Task: estimate the r²SCAN molecular dynamics result for the recoil ejection of H2O from the surface of hydroxylated monoclinic HfO2(-111), with 2.3 terminal OH, 2.3 bridging OH and 2.3 H2O per nm² (single trajectory, recoil energy 1.59 eV, whole H2O group kicked along the outward surface normal, 1 O–Hf bond to the surface, group's O atom 0.25 Å below the topmost atom, 1.31 nm² cell, 0 K) (remark: may be off, as the trajectory didn't conserve energy well).
Answer: H2O displacement along the outward normal at t = 13.3 fs 0.52 angstrom, H2O displacement along the outward normal at t = 29.8 fs 1.03 angstrom, H2O displacement along the outward normal at t = 49.3 fs 1.53 angstrom, H2O displacement along the outward normal at t = 71.8 fs 2.00 angstrom and H2O displacement along the outward normal at t = 100.3 fs 2.51 angstrom